Formula; Space group; Theory; Splitting of the top two valence bands [eV]
C12H12F6N2O4Si; P21/c; r2SCAN+rVV10; 0.00